Simulation summary

## gadolinium bismuth oxide (Gd$_2$BiO$_2$) (#139), +1% strain along the [001] axis, no transverse cell relaxation
GGA-PBEsol results
net magnetization: 2.8 μB per atom

## BiFeB$_2$O$_6$ (#148)
HISS results
remark: not the ground state
average volume per atom: 11 Å3/atom